{"compound": "CsTlBr2", "space_group": "R-3m", "system": "Te_Br defect, 1 in every 14 substituted", "method": "r2SCAN", "calculated largest gap near E_F [eV]": 2.679, "calculated energy gap between occupied and unoccupied states [eV]": 0.000}
{"compound": "thortveitite-type In2Ge2O7", "space_group": "C2/m", "system": "C substituting for O (site 2 of 3), 14.3% C", "observed": "undoped In2Ge2O7 (C2/m): band gap 4.43 eV", "method": "B3PW91", "calculated largest gap near E_F [eV]": 2.547, "calculated energy gap between occupied and unoccupied states [eV]": 2.547}
{"compound": "MgZn5O6", "space_group": "Pm", "system": "V_Zn× defect (site 2 of 5), 24-atom supercell", "method": "SCAN+rVV10", "calculated largest gap near E_F [eV]": 1.425, "calculated energy gap between occupied and unoccupied states [eV]": 0.000}
{"compound": "BeCu2SnTe4", "space_group": "I-4", "system": "S_Te defect, 1 in every 16 substituted", "method": "HSE12s", "calculated largest gap near E_F [eV]": 1.021, "calculated energy gap between occupied and unoccupied states [eV]": 1.021}
{"compound": "In4Al3N7", "space_group": "I-4m2", "system": "C substituting for N (site 3 of 4), 7.14% C", "method": "SCAN+rVV10", "calculated largest gap near E_F [eV]": 0.655, "calculated energy gap between occupied and unoccupied states [eV]": 0.000}
{"compound": "double perovskite Ba2LuBiO6", "method": "DD-r²SCANH", "calculated largest gap near E_F [eV]": 4.223, "calculated energy gap between occupied and unoccupied states [eV]": 4.223}
{"compound": "calcium fluoride", "space_group": "Pnma", "observed": "CaF2 (Fm-3m): band gap 12.6 eV", "method": "HSE06", "calculated largest gap near E_F [eV]": 10.02, "calculated energy gap between occupied and unoccupied states [eV]": 10.02}
{"compound": "cubic barium stannate", "system": "Ta_Ba defect, 1 in every 7 substituted", "observed": "undoped BaSnO3 (perovskite, Pm-3m): band gap 3.1 eV", "method": "PBEsol", "calculated largest gap near E_F [eV]": 1.002, "calculated energy gap between occupied and unoccupied states [eV]": 0.000}